First-principles data

crystal & theory & activation barrier from the adsorbed reactant [eV] \\
\hline
surface reaction CHCHCCHCHC_ads → CCHCHCCHC_ads + H_ads on single-crystal Ru(10-11) & RPBE//rev-vdW-DF2 & 0.48 \\
surface reaction CH2CCHCCH2_ads → CH2CCHCCH_ads + H_ads on single-crystal Mo(111) & RPBE//rev-vdW-DF2 & 0.54 \\